DyRhZn in Pnma
functional: r2SCAN
absorption of a small sphere in water (400 to 700 nm): 14 μm²/μm³
absorption of a small sphere in water (700 to 1350 nm): 5.2 μm²/μm³